Computed values

When iron nickel platinum boride (Fe2NiPtB4) in Pm is calculated with DFT-PBEsol, the mean distance d_avg of the 7 nearest atoms from the Pt site is 2.241 Å.

We ran DFT-PBEsol on platinum cobalt nickel boride (PtCo2NiB4) in Pm and found that its mean distance d_avg of the 7 nearest atoms from the Pt site is 2.262 Å.